Task: estimate the DFT-HSE06 result for the N_C–Si_C complex in cubic diamond (carbon) (charge 0, spin 1/2, about Cs symmetry, nucleus: C with 4 C at 1.48 to 1.55 Å, 1.48 Å from the atom with the most spin, mean of 2 alike).
Answer: principal ¹³C hyperfine value (smallest in size) -24.4 MHz, principal ¹³C hyperfine value (middle in size) -26.9 MHz, principal ¹³C hyperfine value (largest in size) -28.0 MHz and core-polarization part of the isotropic ¹³C hyperfine coupling 3.22 MHz